Simulation summary

NiCo₂Mo₃ (P-6m2) / HSE06 (remark: doubtful) / lowest optical phonon at the zone centre (negative if imaginary) 17.01 cm⁻¹